DFT results

Within DD-r2SCAN, N on the O site in rhombohedral lanthanum aluminate (lowest-energy configuration for each charge state) (remark: rough, as the host's stress is far from linear; not checked against measurements) is found to have a trace of the relaxation volume tensor for q = -1, EF at the VBM of 3.0 Å^3, a relaxation volume in charge state -1 with the Fermi level at the conduction band minimum of 4.3 Å^3, a slope of defect formation energy vs. (001) biaxial tensile strain, charge state -1, Fermi level at VBM of -51 meV/%, a strain sensitivity of the defect formation energy under [100] uniaxial tensile stress, signed minimum over orientations (q = -1, Fermi level at VBM) of -32 meV/% and a strain coefficient of the formation energy (tension positive) for uniaxial loading along [100] with free lateral relaxation, most positive over orientations, charge -1, Fermi level at EV of 29 meV/%.

gaseous TaCl2(OMe)⁺ (doublet, cation of: dichloro(methoxo)tantalum) was studied in ωB97X-D3(BJ), where its ZPE correction equals 1.217 eV, its lowest vibrational frequency in the harmonic approximation equals 31 cm⁻¹ and its highest harmonic frequency equals 3210 cm⁻¹.